Simulation summary

| formula | symmetry | method | λ at the reflectance dip [nm] | R_min at the reflectivity dip [%] |
|---|---|---|---|---|
| Rh2La2Sb | Immm, No. 71 | DFT (r2SCAN) | 460 | 45 |
| SrCoSi | P4/nmm | r²SCAN+rVV10 | 430 | 28 |
| Ba2Pt4BiSb3 | P-4m2 | r²SCAN+rVV10 | 470 | 34 |
| SrMg4Ni | Pmma | DFT (r2SCAN) | 740 | 61 |
| Ba2PdGa3Sn4 | P-4m2 | DFT (r2SCAN) | 540 | 53 |
| GaZn3Sr2 | Fmmm, No. 69 | DFT (r2SCAN) | 420 | 26 |
| PbAgBr4 | P21/c, No. 14 | r²SCAN+rVV10 | 580 | 8 |
| Pd6FeZr | P4/mmm, No. 123 | DFT (r2SCAN) | 690 | 54 |
| RuCo3Y2 | R-3m, No. 166 | DFT (r2SCAN) | 620 | 56 |
| GaIn4Ag3La2 | P-4m2, No. 115 | DFT (r2SCAN) | 420 | 50 |
| Sb3Te2S8 | C2/m | r²SCAN+rVV10 | 490 | 40 |
| SnAg2Te3 | Imm2, No. 44 | r²SCAN+rVV10 | 620 | 26 |
| Au3CuLa2 | Fmmm, No. 69 | DFT (r2SCAN) | 520 | 43 |
| IrMg8 | I4/mmm, No. 139 | DFT (r2SCAN) | 620 | 69 |
| Cu2Li2KAs2 | R-3m, No. 166 | DFT (r2SCAN) | 700 | 9 |
| Sn2Zr6Si | P-62m, No. 189 | DFT (r2SCAN) | 520 | 38 |